Q: What does r2SCAN give for S on O's site next to Ti on Hf's site in monoclinic HfO2 (P21/c) (charge +4, at a 3-fold site of O, C1 symmetry, local vibrational mode: the 2nd highest of 2, mainly a stretch of O-S) (remark: its lab check passed, but had no case like this; may lie within the host's longitudinal optical band)?
A: The vibrational isotope shift Δν in the harmonic approximation with the defect's S changed from ³²S to ³⁴S is -6.4 cm⁻¹ and the change in harmonic vibrational frequency on ¹⁸O labelling of one ¹⁶O lying 1.60 Å from the S of the defect is -28.4 cm⁻¹.

Q: What does r2SCAN give for H in an interstitial position complexed with a N-on-O substitution in cubic Y2O3 (Ia-3) (charge 0, C1 symmetry, local vibrational mode: the 3rd highest of 3, a bend or wag of H across its bond to N)?
A: The harmonic wavenumber shift Δν for ¹⁵N-for-¹⁴N substitution at the defect's nitrogen atom is -1.0 cm⁻¹.